Computed values

| crystal | symmetry | case | theory | remark | result |
|---|---|---|---|---|---|
| AlOF in the amorphous phase | - | reaction Al* + F* + H(Me2amd)(g) → Al(Me2amd)* + HF(g) (Me2amd = N,N'-dimethylacetamidinate) at a top Al atom (originally bonded to 4 F and 2 O), after surface restructuring, in a cell of 1.39 nm² | RPBE//r2SCAN+rVV10 | not checked against measurements; one site of one small amorphous model | ΔE of ligand uptake 0.69 eV |
| MoOI4 adsorbed on Si-terminated hexagonal MoSi2(10-11) | - | - | detailed balance with unit sticking on rev-vdW-DF2 | this method missed its lab check on binding energies | log10 of the rate constant for desorption in s⁻¹ at 200 °C -22.8; log10 of the rate constant for desorption in s⁻¹ at 300 °C -15.6; log10 of the rate constant for desorption in s⁻¹ at 400 °C -10.5 |
| a-SiO2 functionalized with OH at 4.1 groups/nm² | - | C atom (in C7H9O2Si; bonded to 3 H and O) of the adsorbed product of the step O-SiPh(OMe)2* + H2O → O-SiPh(OH)(OMe)* + MeOH (earlier: SiPh(OMe)3 binds at O-H and loses OMe as MeOH), adsorbed at a surface density of 0.69 × 10¹⁴ per cm² | r2SCAN ΔSCF on r2SCAN+rVV10 geometries | not checked against measurements; one small patch, and a learned potential made the glass; the surface is metastable, as it has a lower form; the product may have lower forms | core-level C 1s binding-energy shift (relative to C bonded to 3 H and O in gaseous SiPh(OMe)3) 0.28 eV; initial-state part of the C 1s shift (relative to C bonded to 3 H and O in gaseous SiPh(OMe)3) 0.77 eV; final-state (screening) part of the C 1s shift (relative to C bonded to 3 H and O in gaseous SiPh(OMe)3) -0.49 eV |
| hexagonal molybdenum monophosphide | P-6m2, hexagonal | freestanding (10-10) thin film (t = 3.08 nm), 22-atomic-layer film with inequivalent surfaces, P termination on top, at 300 K, current parallel to [0001], atomic-sphere projection | r²SCAN | - | fraction of the ballistic conductance carried by layer 1 from the top (P) 2.0 %; fraction of the ballistic conductance carried by layer 2 from the top (Mo) 13.6 %; fraction of the ballistic conductance carried by layer 3 from the top (P) 0.8 %; fraction of the ballistic conductance carried by layer 4 from the top (Mo) 7.8 %; fraction of the ballistic conductance carried by layer 5 from the top (P) 0.7 %; fraction of the ballistic conductance carried by layer 6 from the top (Mo) 7.8 % |
| Zn-doped antipolar orthorhombic Pbca ZrO2 with 6.25% Zn on the cation sites and 3.12% charge-compensating O vacancies on the O sites | - | unstressed, disorder represented by a single Zr30Zn2O62 quasirandom cell | GGA-PBEsol | not checked against measurements | total energy relative to the ferroelectric orthorhombic phase (Pca21) -6.0 meV per formula unit |
| amorphous In-Ga-Zn-O (In:Ga:Zn = 1:1:2) | - | O atom (bonded to 1 In, 1 Ga and 1 Zn; to 1 In, 1 Ga and 2 Zn without the defect; 3.14 Å from the defect) at interstitial H (charge +1; as a hydroxyl; nearest metals Zn at 2.2 Å, Zn at 2.5 Å, Zn at 2.5 Å, In at 2.7 Å and Zn at 3.1 Å) | r²SCAN | such values missed their lab check; a learned potential made the glass | ¹⁷O C_Q 4.00 MHz; quadrupole asymmetry parameter η 0.25 |
| the aqueous oxidation of the Si-H bond of Si(OSiH3)3-H (a cluster model of silicon's native oxide) by peracetic acid with HF | - | 3 further explicit waters, etchant at 1 mol/L, its parts already together, multistep oxidation | ωB97M-V/C-PCM//B3LYP-D4 | this method missed its lab check; in ωB97M-V/SMD it lies below a neighboring minimum, so is no barrier from that side | G_rel of the Si–O bond-forming, H-transfer transition state TS1 (25 °C, zero at separated reactants) 78.7 kJ/mol |
| α-boric oxide | - | - | RPBE//rev-vdW-DF2 | not checked against measurements; has imaginary modes | ΔHf (from α-boron and O₂ gas) -2.22 eV per atom |
| freestanding (100)-oriented tetragonal ZrO2 (P42/nmc) thin film with a thickness of 8 cation layers | - | indexed with a = 3.6 Å, b = 3.6 Å, c = 5.2 Å, coverage of 3 HF per 37 Å² on each surface | r2SCAN+rVV10 | not checked against measurements; it may have no barrier to the lower form; sensitive to the arrangement of H; only metastable; the k-mesh can miss a band edge | E_vac − E_VBM at the surface with the higher E_vac 7.77 eV; ionization energy of the surface with the lower vacuum level 7.44 eV; electron affinity Eea of the termination with the higher vacuum energy 3.47 eV; EEA on the low-vacuum-level side of the slab 3.13 eV; theoretical band gap (counting any surface states) 4.30 eV |
| gaseous ReO(NMe2)⁻ | - | doublet, anion of: (dimethylamido)oxorhenium | PBE0-D3(BJ)//ωB97X-D3(BJ) | - | Eel(quartet) − Eel(doublet) 0.23 eV |
| tetragonal (P42/nmc) Hf0.25Zr0.75O2 with uncompensated vacancies on 1.56% of the O sites | - | stress-free, one quasi-random Zr24Hf8O63 cell | HSE06 on r2SCAN+rVV10 geometries | the same calculation in r2SCAN+rVV10 missed its lab check | total energy relative to the ferroelectric orthorhombic phase (Pca21) 39.6 meV per formula unit |
| an adatom of Br on free-standing monolayer h-BN | - | - | rev-vdW-DF2 | its spin or shape changed in this method; such values missed their lab check | (+/0) donor level above the valence band -0.82 eV; ε(+1/0) vs. vacuum -6.80 eV |
| a (111) superlattice of perovskite SrTiO3 and LaScO3 | - | 1 and 1 cation planes in turn, stress-free, space group Pc, pseudocubic axes a ≤ b ≤ c | GGA-PBEsol | not checked against measurements; omits the quantum motion that keeps real SrTiO3 non-polar | site-averaged Ti polar displacement δa 0.012 Å; average polar shift of Ti in the b direction 0.006 Å; mean Ti polar displacement ⟨uc⟩ 0.006 Å |
| H2O2-mediated Ge–O bond scission in the GeO2 model cluster Ge(OGeH3)(OH)2-OGeH3 in water without cleavage of the etchant's O–O bond | - | explicit solvation by 3 further H2O, 1 mol dm⁻³ etchant, by an associative mechanism | LC-ωPBE-D3(BJ)/SMD//B3LYP-D4 | this method missed its lab check | Gibbs free energy of association of the separated reactants into the reactant complex at 25 °C 17.7 kJ/mol; Gibbs energy change at 25 °C on going from the separated reactants to transition state 1 (Ge-O formation accompanied by 3 H transfers) 78.9 kJ/mol; G(first intermediate, adduct) − G(separated reactants) at 25 °C 45.1 kJ/mol; free energy of intermediate 2 (an adduct) with respect to the isolated reactants at 25 °C 44.0 kJ/mol; G_rel(TS2) at 25 °C (Ge–O bond rupture, isolated reactants = 0) 55.0 kJ/mol; G_rel of the product complex (25 °C, reference: infinitely separated reactants) 46.7 kJ/mol |
| amorphous Si2N2O with 1.7 NH2, 3.4 OH and 3.4 NH per nm² | - | reaction O-H* + MoOCl4 → O-MoOCl3* + HCl, 1.18 nm² cell | optB88-vdW//r2SCAN+rVV10 | not checked against measurements; its edge-sharing tetrahedra may be unusually reactive; one patch of a glass that a learned potential made; the slab has a lower form | reaction energy including product desorption, relative to the separated reactants -0.57 eV |
| Rh(111) with one top-layer Rh atom replaced by I | - | I does not stay on-site when relaxed | rev-vdW-DF2 | this method missed its lab check on pure metals | I_Rh defect formation energy with chemical potentials fixed by gas-phase HI minus ½ H2 for I and the elemental solid for Rh -1.09 eV; E_segr from a like site at 4.3 Å depth to this site (negative if exothermic) -3.33 eV |
| pair of neutral F and La atoms in vacuum | - | lowest-energy state found, classical scattering from the repulsive branch, as a function of c.m. collision energy | scalar-relativistic PBE0 | not checked against measurements | MTCS at 100 eV 3.11 Å²; MTCS at 300 eV 1.98 Å²; MTCS at 1000 eV 0.994 Å² |
| polar Pca2₁ phase of ZrO2 with 6.25 cat.% Ga and compensating vacancies on 1.56% of O sites | - | (001) film, εxx = εyy = -3%, single SQS cell (Zr30Ga2O63) | GGA-PBEsol | not checked against measurements | lattice parameter a 5.090 Å; cell length b 4.890 Å; cell length c 5.170 Å |
| cyclo-CH(O)CHCHCHCHCH adsorption structure on Mo(111) | - | - | r2SCAN+rVV10//rev-vdW-DF2 | the same calculation in rev-vdW-DF2 missed its lab check | formation energy (gas-phase references: H2O, CH4, H2) 4.77 eV |
| ZrN(100) at zero adsorbate coverage | - | etch step HCl(g) → Cl (on 1 Zr) + H (on 1 N) (HCl splitting its H-Cl bond, starting over Zr and N), 1.36 nm² slab cell | r2SCAN+rVV10 | not checked against measurements | reaction energy with the separated reactants as the zero of energy -1.95 eV |
| pair of neutral Ge and Pb atoms in vacuum | - | spin treatment: unrestricted, state: lowest found | scalar-relativistic CCSD(T) | unlike r2SCAN's | excess of α over β electrons at an interatomic distance of 2 Å 0.00 |
| (32-54) twin boundary of hexagonal close-packed Ru | - | - | RPBE | the same calculation in r2SCAN missed its lab check | grain boundary formation energy 1.985 J/m^2 |
| pair of neutral As and Hf atoms in vacuum | - | lowest electronic state found, relative to the separated-atom limit | scalar-relativistic PBE0 | not checked against measurements; lacks spin-orbit coupling, which matters here | E_int at R = 1 Å 183.3 eV; E_int at R = 1.1 Å 116.1 eV; E_int at R = 1.2 Å 74.23 eV; E_int at R = 1.3 Å 48.01 eV; E_int at R = 1.4 Å 30.89 eV; E_int at R = 1.5 Å 19.19 eV |
| InGaZnO4 (amorphous, quench rate = 270 K/ps) | - | O atom (bonded to 1 In, 1 Ga and 1 Zn; 2.60 Å from the defect) at an O vacancy holding two H (charge 0; as two H on metals; the missing O was bonded to 2 In, 1 Ga and 1 Zn; nearest metals Ga at 1.8 Å, In at 2.2 Å, In at 2.3 Å, Zn at 2.3 Å and In at 3.6 Å) | LAK on r2SCAN geometries | such values missed their lab check; a learned potential made the glass | ¹⁷O C_Q 4.63 MHz |